PbHgSSe (space group P3m1); r2SCANh; calculated band gap E_g: 1.6 eV
BaAgF6 (space group No. 166); HSE06; lowest Γ-point phonon frequency excluding acoustic modes (imaginary reported as negative): -1483 cm^-1
ordered Cs0.5Rb1.5Te (space group No. 115); SevenNet-l3i5+D3(BJ) (machine-learned potential); bulk elastic modulus: 12 GPa
orthorhombic AgCNS (space group No. 58), (001) biaxial strain, ε = -3%; PBEsol; lowest Γ-point phonon frequency excluding acoustic modes (imaginary reported as negative): 16.54 cm^-1; mean electronic dielectric constant ε_∞: 4.222; long-wavelength index of refraction (isotropic average): 2.055
NaRbBi2Te4 (space group No. 5); SG4 (remark: doubtful); mean electronic dielectric constant ε_∞: 9.480; long-wavelength index of refraction (isotropic average): 3.079
CdHg3STe3 (space group No. 38); GAM; volume per atom: 36 Å³/atom
TiNbAl2 (space group No. 123); PBEsol; ρ_0λ averaged over transport directions: 10.04 10⁻¹⁶ Ω m²; basal-plane ρλ: 11.07 10⁻¹⁶ Ω m²; ρλ product along [001]: 8.464 10⁻¹⁶ Ω m²; Poisson's ratio (Voigt–Reuss–Hill average): 0.309
Hf2Al (space group P63/mmc); rev-vdW-DF2; density of states N(E) averaged over approximately E_F ± 0.2 eV: 0.890 states/eV per atom
ZrNiSi2 (space group No. 99); r2SCAN+rVV10; volume per atom: 15 Å³/atom
Zr2Se (space group No. 194); PBEsol (remark: without LO-TO splitting); highest phonon wavenumber at q = 0 (without LO–TO splitting): 248 cm^-1
SrSn2N2 (space group No. 166); PBEsol on HSE06 bands + spin-orbit coupling; 300 K electron mobility averaged over x, y and z: 121.4 cm²/(V s); electron mobility (⊥ c, 300 K): 138.6 cm²/(V s); electron mobility μ_e in the c direction at 300 K: 86.98 cm²/(V s); isotropically averaged hole mobility (T = 300 K): 51.49 cm²/(V s); hole mobility in the ab plane at 300 K: 28.36 cm²/(V s); hole mobility parallel to c at T = 300 K: 97.76 cm²/(V s)
Na2YSbTe4 (space group No. 10); PET-OMat-S (machine-learned potential); bulk elastic modulus: 28 GPa
ordered In0.8Al0.2Sb (space group No. 119); HSE06; volume per atom: 34 Å³/atom
Ba4Sn2SeS7 (space group No. 1); PBEsol; electron band mass: 0.45 m_0
AgCuGa2Te2S2 (space group No. 5); PBEsol; enthalpy of formation: -0.4 eV/atom
FePtNi10 (space group C2/m); HISS; density of states N(E) averaged over approximately E_F ± 0.4 eV: 0.183 states/eV per atom; DOS spin polarization near E_F: 5.76 %; largest atomic spin magnetic moment: 3.490 μB
HfCuNi3Zn (space group R3m); r²SCAN (remark: without LO-TO splitting); highest phonon wavenumber at q = 0 (without LO–TO splitting): 388 cm^-1
Ti4As4TeSe3 (space group No. 5); PBEsol+DMFT; maximum long-time d-shell magnetic moment in the paramagnetic phase: 0.060 μB; largest equal-time local magnetic moment of any d shell: 1.580 μB; quasiparticle mass enhancement factor m*/m_b: 1.086
BaAsO3 (space group No. 225); vdW-DF2; bulk elastic modulus: 115 GPa
MgScHf (space group No. 129); r2SCAN+rVV10; enthalpy of formation: 0.0 eV/atom
MgAu2O4 (space group No. 88); PBEsol+D3 (remark: doubtful: it includes the strain energy of another functional's geometry); enthalpy of formation: -1.0 eV/atom
anti-CdI2-type Ti2O (space group P-3m1); PET-OMat-S (machine-learned potential); lowest Γ-point phonon frequency excluding acoustic modes (imaginary reported as negative): 152.3 cm^-1
Nb3V2Zn (space group Cmmm); PBEsol; density of states N(E) averaged over approximately E_F ± 0.4 eV: 1.169 states/eV per atom; VRH shear modulus G: 44.29 GPa; polycrystalline Young's modulus (Hill): 122.8 GPa; highest zone-center phonon frequency of the computed cell: 265.2 cm^-1; enthalpy of mixing ΔH_mix from the Cmmm end members V5Zn and Nb5Zn: 38.67 meV/atom; Poisson's ratio (Voigt–Reuss–Hill average): 0.386
Sc2CuAgSn2S6 (space group No. 8); PBEsol; calculated direct gap E_g,dir: 1.024 eV